ordered MoS0.25Se1.25Te0.5 in Pm, #6, -0.75% axial strain in the [010] direction by PBE+D3(BJ) -> maximum distance from Se to its first-shell neighbors 2.539 Å, mean transverse normal strain 0.140 %
ordered ZnS0.2Se0.6Te0.2 in Imm2, #44, biaxial ε_∥ = -0.8%, (001) plane by PBE -> maximum distance from Se to its first-shell neighbors 2.485 Å, out-of-plane strain ε_⊥ for the (001) orientation 0.903 %
PbZn3Se2Te2 in Cm, #8, biaxial ε_∥ = -2.4%, (010) plane by PBEsol -> maximum distance from Se to its first-shell neighbors 2.459 Å, out-of-plane strain ε_⊥ for the (010) orientation 2.205 %
SnSSe in Cc, #9, -1.6% axial strain in the [010] direction by r2SCAN -> maximum distance from Se to its first-shell neighbors 2.542 Å, mean transverse normal strain 0.334 %
Ti2TaMoSe8 in Pmm2, #25, biaxial ε_∥ = -1.2%, (010) plane by rev-vdW-DF2 -> maximum distance from Se to its first-shell neighbors 2.592 Å, out-of-plane strain ε_⊥ for the (010) orientation 0.701 %
Sb2Se3 in Pnma, #62, biaxial ε_∥ = +0.75%, (100) plane by PBE+D3(BJ) -> maximum distance from Se to its first-shell neighbors 2.799 Å, out-of-plane strain ε_⊥ for the (100) orientation -0.676 %
BaCoOSe in Cmcm, #63 by PBEsol -> maximum distance from Se to its first-shell neighbors 2.395 Å
ZrSnSe4 in C2/m, +1% uniaxial strain along [001] by r2SCAN+D3(BJ) -> maximum distance from Se to its first-shell neighbors 2.773 Å, mean transverse normal strain -0.290 %
Mo4Se7Te in Pm, +1.5% biaxial strain in the (001) plane by PBE+D3(BJ) -> maximum distance from Se to its first-shell neighbors 2.544 Å, out-of-plane strain ε_⊥ for the (001) orientation -0.620 %
monoclinic InSe, pressure: 0.5 GPa by PBE+D3(BJ) (remark: doubtful: this method may have relaxed the cell to another structure than the given one) -> maximum distance from Se to its first-shell neighbors 2.865 Å, volume strain ε_V -5.447 %
HgInGaSe4 in Aem2, #39, pressure: 1 GPa by PBEsol -> maximum distance from Se to its first-shell neighbors 2.670 Å, volume strain ε_V -2.676 %
Sn3Ge4SeTe6 in Cm, #8, biaxial ε_∥ = -1%, (001) plane by r2SCAN -> maximum distance from Se to its first-shell neighbors 3.317 Å, out-of-plane strain ε_⊥ for the (001) orientation 0.967 %
Cu2SeBr2 in Pmmm, #47, pressure: 4 GPa by r2SCAN+D3(BJ) -> maximum distance from Se to its first-shell neighbors 2.341 Å, volume strain ε_V -14.18 %
ordered HfSe1.75Te0.25 in Pm, #6, biaxial ε_∥ = +2%, (001) plane by PBE+D3(BJ) -> maximum distance from Se to its first-shell neighbors 2.690 Å, out-of-plane strain ε_⊥ for the (001) orientation -0.905 %
ordered Al0.25Ga0.75Te0.375Se0.375S0.25 in Pm, #6, pressure: 4.5 GPa by r2SCAN+D3(BJ) -> maximum distance from Se to its first-shell neighbors 2.485 Å, volume strain ε_V -10.38 %
VPt2Se4Te2 in C2/m, #12, -1.6% axial strain in the [010] direction by PBE+D3(BJ) -> maximum distance from Se to its first-shell neighbors 2.563 Å, mean transverse normal strain 0.620 %
ordered NbW0.5Mo0.5Se4 in Pmm2, #25, biaxial ε_∥ = +0.5%, (010) plane by r2SCAN+D3(BJ) -> maximum distance from Se to its first-shell neighbors 2.609 Å
Pd3Nb2Se8 in Pbam, #55 by PBE -> maximum distance from Se to its first-shell neighbors 2.668 Å
PbCd3S2Se2 in Cm, #8, biaxial ε_∥ = +1%, (100) plane by PBEsol -> maximum distance from Se to its first-shell neighbors 2.900 Å, out-of-plane strain ε_⊥ for the (100) orientation -1.191 %
HfPtSe4 in P2/m, +1.2% biaxial strain in the (100) plane by PBE+D3(BJ) -> maximum distance from Se to its first-shell neighbors 2.678 Å, out-of-plane strain ε_⊥ for the (100) orientation -1.111 %
In4SeS3 in P1, -0.75% biaxial strain in the (001) plane by r2SCAN+D3(BJ) -> maximum distance from Se to its first-shell neighbors 2.685 Å, out-of-plane strain ε_⊥ for the (001) orientation 0.278 %
ordered Pb2ZnSe0.5Te2.5 in Pm, #6, -1% axial strain in the [100] direction by PBE -> maximum distance from Se to its first-shell neighbors 3.166 Å, mean transverse normal strain 0.256 %
ordered InSe0.75S0.25 in Cm, #8, biaxial ε_∥ = -3%, (100) plane by PBE+D3(BJ) -> maximum distance from Se to its first-shell neighbors 2.638 Å, out-of-plane strain ε_⊥ for the (100) orientation 2.234 %
SnGe3SSe3 in Pmm2, +1.5% uniaxial strain along [001] by PBEsol -> maximum distance from Se to its first-shell neighbors 3.120 Å